First-principles data

Compound	Symmetry	Functional	Result
Eu3SbO7	Cmcm	DFT-r2SCAN	electron band mass 15.00 m_e
Rb2KPdF6	I4/m	DFT-r2SCAN	distance between the nearest palladium and fluorine atoms 1.96 Å; distance between the nearest potassium and fluorine atoms 2.53 Å; distance between the nearest rubidium and fluorine atoms 2.89 Å
Sc4Bi3	I-43d	r²SCAN+rVV10	site-projected magnetic moment of Sc 0.52 Bohr magnetons; site-projected magnetic moment of Bi -0.06 Bohr magnetons
NbMnRuRh	F-43m	DFT-r2SCAN	magnetic moment 1.2 μ_B/atom